180° polarization domain wall on the (110) plane of orthorhombic Hf0.5Zr0.5O2 (space group No. 29, Pca2_1), with the tetragonal pattern kept and the polar layers in register, cations ordered in planes that alternate along c by r2SCAN+rVV10 (remark: not checked against measurements; the cell's two walls differ) => barrier for the whole wall to move one step with oxygen crossing the cation plane 610.1 mJ/m²